Simulation summary

vacancy-compensated Sc-doped Pca2₁ HfO2, Sc on 6.25% of cation sites and vacancies on 1.56% of O sites, film constrained in plane to the (111) net of the polar phase, biaxially strained by 0%, own lowest-energy orientation, alloy modeled by one Hf30Sc2O63 SQS by r2SCAN+rVV10 -> ECN of Sc 6.2, mean bond length of scandium atoms 2.135 Å, ECN of Hf 6.7, mean bond length of hafnium atoms 2.128 Å, ECN of O 3.4, mean bond length of oxygen atoms 2.128 Å
Pbcn-phase ZrO2 supercell with substitutional doping of 6.25 Sc per 100 cations and 3.12 Cl per 100 anions, σ = 0, single SQS configuration, Zr30Sc2O62Cl2 by r2SCAN+rVV10 -> ECN of Sc 5.6, mean bond length of scandium atoms 2.105 Å, ECN of Zr 5.6, mean bond length of zirconium atoms 2.095 Å, ECN of O 2.9, mean bond length of oxygen atoms 2.097 Å
perovskite compound GdScO3, (110) film, +2% biaxial epitaxial strain, Pnma by r2SCAN+rVV10 (remark: not checked against measurements) -> ECoN(Sc) 6, maximum deviation of scandium from its ideal crystallographic position 0.00 Å, maximum deviation of oxygen from its ideal crystallographic position 0.72 Å